| formula | system | theory | remark | result |
|---|---|---|---|---|
| SiN_ads → N_ads + Si_ads on Al₃Ta(110), Al-terminated | - | r2SCAN+rVV10//rev-vdW-DF2 | not checked against measurements | reaction energy relative to isolated adsorbed species, without coadsorbate interactions 0.91 eV |
| the gas-phase reaction RuO4 + Si(NH2)(OSiH3)3 → RuO3(NHSi(OSiH3)3)(OH) | second reactant: a molecular model of an amino group on oxide; surface modeled: silicon oxynitride | r2SCAN-D4//ωB97X-D3(BJ) | not checked against measurements; a species has a lower, rearranged form | enthalpy change from reactants to products at 298 K 84.3 kJ/mol |